Crystal	Space group	Case	Functional	Remark	Surface energy [J/m²]	lab value
Zr₂PtGe₂(001) surface	C2/m	thickness t = 17.4 Å	PBEsol	-	1.90	-
ZrTe₂ (zirconium(IV) telluride)	C2/m	(010) surface, thickness t = 11.6 Å	r²SCAN	-	0.79	-
CaPdPtGe2	I-4m2	(100) surface, 4.3 Å film	PBEsol	-	1.02	-
PbSn₅Se₆(010) surface	C2/m	thickness t = 19.0 Å	HSEsol+SOC	doubtful: it includes the strain energy of another functional's geometry	0.42	-
ZnTe (zinc telluride)	P4₂/mnm	(100) surface, thickness t = 11.1 Å	PET-MAD-S 1.6 (machine-learned potential)	-	0.21	ZnTe (F-43m): surface energy = 0.56 J/m² ((110) face, fracture energy, fracture experiments)
TbRu₂P₂(100) surface	I4/mmm	thickness t = 4.0 Å	PBEsol	-	2.15	-
Nb₂WMoC₄(11-20) surface	P3m1	thickness t = 7.4 Å	HSE06	doubtful: it includes the strain energy of another functional's geometry	3.13	-
In3GaAlSb5	Imm2	(100) surface, 4.5 Å film	HSE06	-	0.39	-